At the r²SCAN ΔSCF level, the nearest metal to an H on metal at interstitial H (charge -1) in InGaZnO4 (amorphous) (remark: not checked against measurements; a learned potential made the glass; some sites aren't minima in HSE06; some sites include a lasting rearrangement of the glass; most sites probably have a lower form) shows a 1-standard-deviation spread of the Ga 2p XPS chemical shift over the 17 sites at which that atom is gallium of 0.24 eV.